Simulation summary

Q: What does r2SCAN+rVV10 give for F adatom on clean Ni(111) (coverage 1.20 per nm²)?
A: The shortest F-Ni bond length between adsorbate and surface is 2.01 Å.